DFT results

compound; symmetry; method; remark; result
tetragonal MoRu2Zr(100) slab; No. 139; r2SCAN+rVV10; -; WF 4.21 eV
Ag3Pd/Pd(111) at −1.2% strain, 150 °C, 100 Pa; -; our DFT code (PBE); -; "lowest exchange energy E_ex with the second layer 0.14 eV; O + H activation energy E_a 0.73 eV; barrier height for OH + H 0.73 eV; log10 of the surface cleaning time in seconds -2.26"
ThCo2GeSi; I4mm; r2SCAN; -; "maximum local magnetic moment 0.91 μ_B; μ_0M_s 0.23 T; magnitude of the spin polarisation P at the Fermi energy 1 %; min(E_non-FM) − E_FM 8 meV per magnetic atom"
monoclinic Cs3Cu5O4; No. 12; r2SCAN+rVV10; -; "volumetric mass density 4.73 g cm⁻³; energy relative to the most stable decomposition products -4 meV/atom; E_coh 3.82 eV/atom"
hexagonal FLaTe; No. 194; r2SCAN; -; cell volume per atom 24.3 Å³/atom
trigonal CsPb2Pd3; No. 164; r2SCAN+rVV10; -; formation energy from the elements -0.31 eV/atom
crystal of GaAs with zinc doping of 10^18.2 per cm³, thermally annealed at 475 °C following 640 °C growth at anion share 0.4 under hydrogen at 10^−1 bar; -; HSE (33% exact exchange) defect energies in mass action; in holes, at the solubility limit; log10 of the doping limit per cubic centimeter 19.50
tetragonal Ac2O2Po(102) slab; No. 139; r2SCAN+rVV10; -; surface energy γ 0.89 J/m2
RbSnCl3; R3c; r2SCAN+rVV10; -; cell volume per atom 31.7 Å³/atom
NaPdSb; F-43m; r2SCAN; -; net spin moment 0.00 μB/atom
kieserite-type MgSeO4·H2O; -; PBEsol; -; volumetric mass density 3.18 g cm⁻³
SnS:Na (N_Na = 10^18.8 cm⁻³, T_growth = 375 °C, anion share = 1); -; VASP (PBEsol with hybrid band edges); an upper limit; log₁₀ of the concentration of compensating charges in cm⁻³ 12
4H-SiC:Al,Ge ([Al] = 10^20.4 cm⁻³, [Ge] = 10^20.5 cm⁻³, growth temperature 1750 °C, anion share 0.8); -; VASP (PBEsol with hybrid band edges); in holes, at the solubility limit; log10 of the doping limit per cubic centimeter 17.64
ThCr2Si2-type Pd2Sb2Sr(103) slab; No. 139; r2SCAN+rVV10; -; surface energy γ 0.70 J/m2
tetragonal CoNpSb2; No. 129; r2SCAN; -; "volumetric mass density 9.78 g cm⁻³; energy relative to the most stable decomposition products 1 meV/atom; E_coh 4.07 eV/atom; density of states at the Fermi energy 0.48 per eV per atom"
omeiite (As2Os); No. 58; r2SCAN+rVV10; -; net spin moment 0.00 μB/atom